DFT results

## amorphous Ga-Zn oxide (Ga:Zn = 5:1), O atom (bonded to 3 Ga; 3.21 Å from the defect) at interstitial H (charge +1; as a hydroxyl; nearest metals Ga at 2.3 Å, Zn at 2.3 Å, Ga at 2.7 Å, Ga at 3.0 Å and Ga at 3.6 Å)
HSE06 on r2SCAN geometries results
remark: such values missed their lab check; a learned potential made the glass
quadrupole coupling C_Q of ¹⁷O: 6.69 MHz